Task: estimate the r²SCAN result for AgCa4Mg3 in P4/mmm.
Answer: shear modulus 14.6 GPa, Young's modulus 37.5 GPa, Poisson ratio 0.28, density 2.39 g/cm³, hydrostatic bulk modulus 29.0 GPa and universal anisotropy index 1.7

Task: estimate the r²SCAN result for LaO6ScTe in P-31c.
Answer: shear modulus 55.9 GPa, Young's modulus 147 GPa, Poisson ratio 0.32, density 5.33 g/cm³, hydrostatic bulk modulus 129 GPa and universal anisotropy index 0.71

Task: estimate the r²SCAN+rVV10 result for CsSe3YZn in Cmcm.
Answer: shear modulus 19.2 GPa, Young's modulus 47.2 GPa, Poisson ratio 0.23, density 4.90 g/cm³, hydrostatic bulk modulus 27.7 GPa and universal anisotropy index 1.1
In experiments on it, the density is 4.864 g/cm³ (orthorhombic, 153 K, calculated from lattice parameters, X-ray).

Task: estimate the r²SCAN result for Cu2RhZr in I4/mmm.
Answer: shear modulus 49.2 GPa, Young's modulus 135 GPa, Poisson ratio 0.37, density 9.23 g/cm³, hydrostatic bulk modulus 170 GPa and universal anisotropy index 2.5

Task: estimate the r²SCAN+rVV10 result for GaAlTeS in P3m1.
Answer: shear modulus 17.0 GPa, Young's modulus 42.7 GPa, Poisson ratio 0.25, density 4.08 g/cm³, hydrostatic bulk modulus 23.0 GPa and universal anisotropy index 4.5

Q: What does r²SCAN give for Ag2Cr2TiSe6 in P-31m?
A: The shear modulus is 19.3 GPa, the Young's modulus is 52.8 GPa, the Poisson ratio is 0.36, the density is 6.01 g/cm³, the hydrostatic bulk modulus is 63.8 GPa and the universal anisotropy index is 2.3.

Q: What does r²SCAN give for Ni5Ti4Zn in P4/mmm?
A: The shear modulus is 36.0 GPa, the Young's modulus is 101 GPa, the Poisson ratio is 0.40, the density is 7.03 g/cm³, the hydrostatic bulk modulus is 172 GPa and the universal anisotropy index is 2.6.

Task: estimate the r²SCAN+rVV10 result for C4H8N2O2S in P-1.
Answer: shear modulus 4.6 GPa, Young's modulus 12.6 GPa, Poisson ratio 0.35, density 1.59 g/cm³, hydrostatic bulk modulus 13.5 GPa and universal anisotropy index 5.3

Task: estimate the r²SCAN+rVV10 result for Na6SnI8 in Fm-3m.
Answer: shear modulus 9.6 GPa, Young's modulus 24.2 GPa, Poisson ratio 0.26, density 4.05 g/cm³, hydrostatic bulk modulus 16.6 GPa and universal anisotropy index 0.46

Task: estimate the r²SCAN result for Mo3NbV4 in Pmmm.
Answer: shear modulus 36.5 GPa, Young's modulus 104 GPa, Poisson ratio 0.42, density 8.30 g/cm³, hydrostatic bulk modulus 219 GPa and universal anisotropy index 3.7

Task: estimate the r²SCAN+U result for B3Ba3CrO9 in R-3.
Answer: shear modulus 46.3 GPa, Young's modulus 119 GPa, Poisson ratio 0.29, density 5.05 g/cm³, hydrostatic bulk modulus 93.1 GPa and universal anisotropy index 0.38

Q: What does r²SCAN give for Hf4IrAu in P4/mmm?
A: The shear modulus is 63.2 GPa, the Young's modulus is 167 GPa, the Poisson ratio is 0.32, the density is 15.6 g/cm³, the hydrostatic bulk modulus is 157 GPa and the universal anisotropy index is 0.63.

Q: What does r²SCAN+rVV10 give for C6H8Li2O4 in P-1?
A: The shear modulus is 9.2 GPa, the Young's modulus is 23.2 GPa, the Poisson ratio is 0.26, the density is 1.51 g/cm³, the hydrostatic bulk modulus is 15.2 GPa and the universal anisotropy index is 1.3.

Task: estimate the r²SCAN result for Al4CoNiY2 in Amm2.
Answer: shear modulus 57.2 GPa, Young's modulus 143 GPa, Poisson ratio 0.25, density 4.73 g/cm³, hydrostatic bulk modulus 95.1 GPa and universal anisotropy index 0.62

Q: What does r²SCAN+U give for Ba2CrO6Sb in Fm-3m?
A: The shear modulus is 111 GPa, the Young's modulus is 271 GPa, the Poisson ratio is 0.22, the density is 6.89 g/cm³, the hydrostatic bulk modulus is 162 GPa and the universal anisotropy index is 0.02.

Q: What does r²SCAN give for GaScZn in P63mc?
A: The shear modulus is 73.6 GPa, the Young's modulus is 174 GPa, the Poisson ratio is 0.18, the density is 5.74 g/cm³, the hydrostatic bulk modulus is 90.0 GPa and the universal anisotropy index is 0.08.